Simulation summary

Cl1 Cs4 N1 (P-43m, no. 215) | GGA-PBEsol | unit-cell edge length a 7.174 Å | ρ 2.613 g cm⁻³ | average nearest-neighbor distance 2.880 Å | Cl–neighbour distance averaged over the 4 closest atoms 3.446 Å
F3 Lu1 (P-3m1, no. 164) | GGA-PBE | unit-cell edge length a 3.873 Å | c 4.252 Å | ρ 6.974 g cm⁻³ | average nearest-neighbor distance 2.204 Å | shortest interatomic distance 2.126 Å [measured: F3 Lu1 (Pnma): density = 8.33 g/cm³ (given as specific gravity)]